Calculated properties

Formula, Symmetry, Case, Theory, Remark, Result
Si, Fd-3m, "Sn substituting for Si at the Lomer dislocation, Burgers vector 1/2⟨110⟩, line along ⟨110⟩, glide plane (001), core structure: 5/7 ring, one defect per 15.4 Å of line", HSE06 on r²SCAN geometries, the same calculation in r2SCAN missed its lab check; the crystal between the cell's cores is strongly sheared, "binding energy to the dislocation (positive if they attract, Fermi level 0.23 eV above the valence band) 0.99 eV; binding energy to the dislocation (positive if they attract, Fermi level 0.93 eV above the valence band) 0.99 eV"
amorphous 3:1:2 indium-gallium-zinc oxide, -, "Zn atom (bonded to 4 O at 1.92 to 2.03 Å), pristine structure from quench run 7", r²SCAN with semicore states, such values missed their lab check; a learned potential made the glass, quadrupole coupling C_Q of ⁶⁷Zn 19.9 MHz
surface dissociation step CH3NC(CH3)NCH2* + * → CH3NC(CH3)NCH* + H* on Al/Co-terminated CoAl(110), -, -, RPBE//rev-vdW-DF2, the top lies below the separated reactants or products, activation barrier from the adsorbed reactant -0.05 eV; energy of the transition state relative to the gas-phase reactant -1.27 eV
"AlN (wurtzite), Y content 8.33% of all cation sites, adjacent basal planes filled in turn by Y", -, "variable-cell relaxation to zero stress, Al44Y4N48 supercell, single-domain state", GGA-PBEsol, not checked against measurements, "piezoelectric constant e33 1.63 C/m²; piezoelectric constant e31 -0.60 C/m²; piezoelectric constant e15 -0.42 C/m²; piezoelectric constant e31,f of a clamped film -1.21 C/m²"
clean Si(001)-2×1 with a single C atom at the nearest non-bonded equivalent surface site, -, "reaction SiH4(g) → SiH3* + H* (dissociative adsorption) at the two atoms of one dimer (bare Si and bare Si), slab model with a 2.36 nm² lateral cell", RPBE//r²SCAN+rVV10, not checked against measurements, adsorption energy before reaction (negative if bound) 0.00 eV; reaction energy (from the separated reactants to the product) -1.73 eV
non-crystalline In-Zn oxide of metal composition In:Zn = 1:1, -, "O atom (bonded to 3 In and 1 Zn; 3.63 Å from the defect) at interstitial H (charge +1; as a hydroxyl; nearest metals Zn at 2.3 Å, Zn at 2.5 Å, In at 2.7 Å, Zn at 2.7 Å and In at 2.9 Å)", r²SCAN, such values missed their lab check; a learned potential made the glass; includes a lasting rearrangement of the glass, quadrupole coupling C_Q of ¹⁷O 2.52 MHz; field-gradient asymmetry η 0.72
Li on Ta's site in amorphous Ta4N5, -, mean over sites, r²SCAN, a learned potential made the glass, Bader charge of Li 0.88 e; Bader volume of Li 3.1 Å³; magnetic moment of Li 0.0 μB; distance from Li to its nearest atom 1.97 Å
reaction Ru(MeCp)2(g) + 12 (CH3)2NNH2(g) → Ru(s) + 12 CH3NCH2(g) + 12 HCN(g) + 19 H2(g), -, -, r²SCAN+rVV10//rev-vdW-DF2, "this method missed its lab check, putting depositions too far uphill", electronic reaction energy 25.46 eV; reaction free energy with each gas at 1 bar (200 °C) -1.16 eV; reaction free energy with each gas at 1 bar (300 °C) -5.53 eV; reaction free energy with each gas at 1 bar (400 °C) -9.97 eV